Simulation summary

formula & symmetry & theory & theoretical E_gap [eV] & experiment \\
\hline
AlIn2Sb3 & Imm2, #44 & DFT (PBEsol) & 0.21 & - \\
cubic STO & Pm-3m, #221 & vdW-DF-C09 & 1.84 & band gap 3.2 eV (cubic perovskite) \\